Simulation summary

Crystal  Theory  Remark  Result
gas-phase reaction NbI4 → NbI3 + I  CCSD(T)//PBE0-D3(BJ)  not checked against measurements  bond-breaking enthalpy at 298 K 273.2 kJ mol⁻¹
the gas-phase reaction AlMe2Cl(OH2) → AlMe2Cl + H2O  ωB97M-V//PBE0-D3(BJ)  this method missed its lab check  bond-breaking enthalpy at 298 K 81.1 kJ mol⁻¹; reaction Gibbs free energy at 298 K and 1 bar 40 kJ mol⁻¹; reaction Gibbs free energy at 500 K and 1 bar 14 kJ mol⁻¹; reaction Gibbs free energy at 700 K and 1 bar -12 kJ mol⁻¹
gas-phase reaction V(NtBu)I3 → V(NtBu)I2 + I  ωB97M-V//PBE0-D3(BJ)  unsure, as CCSD(T) disagrees  bond-breaking enthalpy at 298 K 169.9 kJ mol⁻¹; reaction Gibbs free energy at 298 K and 1 bar 122 kJ mol⁻¹; reaction Gibbs free energy at 500 K and 1 bar 88 kJ mol⁻¹; reaction Gibbs free energy at 700 K and 1 bar 55 kJ mol⁻¹
the gas-phase reaction CH2Br2 → CH2Br + Br  PBE0-D3(BJ)  -  bond-breaking enthalpy at 298 K 266.3 kJ mol⁻¹; reaction entropy change at 298 K, 1 bar 142 J/(mol K)
the gas-phase reaction Sb(SiMe3)3 → Sb(SiMe3)2 + SiMe3  PBE0-D3(BJ)  -  bond-breaking enthalpy at 298 K 265.5 kJ mol⁻¹; reaction entropy change at 298 K, 1 bar 204 J/(mol K)
the gas-phase reaction BiCl2(NHMe) → BiCl2 + NHMe  ωB97M-V//PBE0-D3(BJ)  not checked against measurements  bond-breaking enthalpy at 298 K 204.2 kJ mol⁻¹; reaction Gibbs free energy at 298 K and 1 bar 154 kJ mol⁻¹; reaction Gibbs free energy at 500 K and 1 bar 119 kJ mol⁻¹; reaction Gibbs free energy at 700 K and 1 bar 84 kJ mol⁻¹
the gas-phase reaction La(OiPr)3 → La(OiPr)2 + OiPr  CCSD(T)//PBE0-D3(BJ)  not checked against measurements  bond-breaking enthalpy at 298 K 454.9 kJ mol⁻¹
gas-phase reaction SnPhCl3 → SnCl3 + Ph  ωB97M(2)//PBE0-D3(BJ)  not checked against measurements  bond-breaking enthalpy at 298 K 330.7 kJ mol⁻¹